DFT results

Within r2SCAN+rVV10, single-layer α-In2Se3 (at -4% biaxial strain, in a form with sixfold metals and the middle anion centred (AbCaB), on the polar form's lattice) (remark: not checked against measurements) is found to have an energy relative to the polar form of -62.20 meV per 5-atom cell.
Within r²SCAN, an α-In2Se3-structured In2S3 single layer (in a form with sixfold metals and the middle anion moved along a lattice vector, on the polar form's lattice) (remark: not checked against measurements) is found to have an energy relative to the polar form of 20.30 meV per 5-atom cell.
an α-In2Se3-structured Ga2S3 single layer (at -2% biaxial strain, in a form that is polar, but stacked as AbBaC, on the polar form's lattice) was studied in r²SCAN (remark: not checked against measurements), where its energy relative to the polar form equals 7.55 meV per 5-atom cell.